With binary-encounter-Bethe (BEB) theory on Hartree-Fock orbitals with an ωB97M-V threshold, we obtain for gaseous TiCl3(NCO) (name: trichloro(isocyanato)titanium) (remark: not checked against measurements; Hartree-Fock's electronic state may differ from DFT's) a total electron impact ionisation cross-section at 100 eV of 15.1 Å², a total electron impact ionisation cross-section at 200 eV of 12.3 Å², a total electron impact ionisation cross-section at 500 eV of 7.34 Å² and a total electron impact ionisation cross-section at 1000 eV of 4.48 Å².

Calculations on gaseous AlH3 (name: aluminium trihydride) with binary-encounter-Bethe (BEB) theory on Hartree-Fock orbitals with an ωB97M-V threshold (remark: not checked against measurements) yield a total electron impact ionisation cross-section at 100 eV of 4.24 Å², a total electron impact ionisation cross-section at 200 eV of 3.03 Å², a total electron impact ionisation cross-section at 500 eV of 1.64 Å² and a total electron impact ionisation cross-section at 1000 eV of 0.959 Å².

With binary-encounter-Bethe (BEB) theory on Hartree-Fock orbitals with an ωB97M-V threshold, we obtain for gaseous As(CF3)3 (name: tris(trifluoromethyl)arsine) (remark: not checked against measurements) a total electron impact ionisation cross-section at 100 eV of 14.5 Å², a total electron impact ionisation cross-section at 200 eV of 13.6 Å², a total electron impact ionisation cross-section at 500 eV of 9.12 Å² and a total electron impact ionisation cross-section at 1000 eV of 5.85 Å².

With binary-encounter-Bethe (BEB) theory on Hartree-Fock orbitals with an ωB97M-V threshold, we obtain for gaseous SiFBr2I (name: dibromofluoroiodosilane) (remark: not checked against measurements) a total electron impact ionisation cross-section at 100 eV of 14.4 Å², a total electron impact ionisation cross-section at 200 eV of 11.0 Å², a total electron impact ionisation cross-section at 500 eV of 6.30 Å² and a total electron impact ionisation cross-section at 1000 eV of 3.78 Å².